First-principles data

Task: estimate the a mean-field microkinetic model on RPBE//rev-vdW-DF2 (worse than guessing on published processes) result for thermal atomic layer deposition of PtSi from sequential Pt(CH3)2(CO)2 and SiH4 pulses on the silicon-terminated PtSi(011) surface (lattice parameters b < a < c) (doses: 10 Pa for 2 s then 100 Pa for 10 s, with 5 s purges) (remark: this model missed its lab check; growth from the precursor alone may be false; the model has no sink for the precursor's carbon, so any that stays limits growth; saturation is unsure, as dense layers rebuild the surface; unlimited, CVD-like growth from an endless supply of gas, with solid C favoured).
Answer: net Pt growth per cycle (400 °C) 0.77 atoms/nm² and net Si growth per cycle (400 °C) 0.77 atoms/nm²